CdHg2S8Zn5 (Pm, No. 6) by LDA -> hole mass (harmonic mean over directions) 0.321 m_e